Computed values

Within r2SCAN + SOC, holes in Bi$_{14}$Mo$_{5}$O$_{36}$ in C2 (remark: The holes are so heavy that they may hop rather than move in bands, which the calculation assumes) is found to have a Seebeck coefficient α for a doping density of 1e+18/cm³ at 900 K of 832 μV K⁻¹, a Seebeck coefficient α for a doping density of 1e+19/cm³ at 900 K of 634 μV K⁻¹, a Seebeck coefficient α for a doping density of 1e+20/cm³ at 900 K of 436 μV K⁻¹ and a Seebeck coefficient α for a doping density of 1e+21/cm³ at 900 K of 238 μV K⁻¹.
Electron carriers in C₂H₄AgN₅O₅ in Cc was studied in r2SCAN + SOC (remark: The electrons are so heavy that they may hop rather than move in bands, which the calculation assumes), where its Seebeck coefficient α for a doping density of 1e+18/cm³ at 600 K equals -821 μV K⁻¹, its Seebeck coefficient α for a doping density of 1e+19/cm³ at 600 K equals -623 μV K⁻¹, its Seebeck coefficient α for a doping density of 1e+20/cm³ at 600 K equals -424 μV K⁻¹ and its Seebeck coefficient α for a doping density of 1e+21/cm³ at 600 K equals -225 μV K⁻¹.
Within DFT (r2SCAN), Ag3In2(PO4)3 in C2/c (at 300 K) is found to have a lattice thermal conductivity (κ$_{l}$) along [100] of 0.91 W/m·K, a lattice thermal conductivity κ$_{l}$ in the b direction of 0.75 W/m·K and a phonon thermal conductivity parallel to c of 0.86 W/m·K.
Within DFT (r2SCAN), AlCmO3 in R-3c (at 600 K) is found to have a lattice thermal conductivity (κ$_{l}$) along [100] of 3.2 W/m·K, a lattice thermal conductivity κ$_{l}$ in the b direction of 3.2 W/m·K and a phonon thermal conductivity parallel to c of 4.3 W/m·K.
La3Re2O9 in P-1 was studied in DFT (r2SCAN), where its frequency of the highest polar LO mode equals 719 cm^-1.
W$_{3}$MoTe$_{4}$Se$_{4}$ in P3m1 was studied in r2SCAN+rVV10 and r2SCAN (remark: signs depend on the cell's orientation), where its piezoelectric stress constant (e$_{15}$) equals 0.00 C m⁻², its piezoelectric stress constant (e$_{22}$) equals 0.05 C m⁻², its piezoelectric stress constant (e$_{31}$) equals 0.00 C m⁻² and its piezoelectric stress constant (e$_{33}$) equals 0.00 C m⁻².
Cu2InCrO4 in P-3m1 was studied in r2SCAN+U, where its rms atomic displacement of copper per Cartesian direction at 298 K equals 0.111 angstrom, its rms atomic displacement of indium per Cartesian direction at 298 K equals 0.073 angstrom, its rms atomic displacement of chromium per Cartesian direction at 298 K equals 0.062 angstrom and its rms atomic displacement of oxygen per Cartesian direction at 298 K equals 0.075 angstrom.
Within r2SCAN + SOC, Cd$_{2}$OSe in I-42d (remark: The undoped crystal's own electrons and holes change the coefficient by 10 μV/K or more up to 10¹⁸ per cm³ at 300 K, up to 10¹⁹ at 600 K and up to 10²⁰ at 900 K, and the second set's often at heavier doping and lower temperature too. Those values, of which some even have their sign reversed, hang on the gap, and on giving electrons and holes the same relaxation time. r2SCAN usually makes a gap too narrow. HSE06 gives these bands a gap of 0.81 eV) is found to have an undoped conductivity σ divided by scattering time τ at room temperature of 0.010 ×10¹⁸ per Ω m s, an undoped conductivity σ divided by scattering time τ at 600 K of 0.38 ×10¹⁸ per Ω m s and an undoped conductivity σ divided by scattering time τ at 900 K of 1.5 ×10¹⁸ per Ω m s.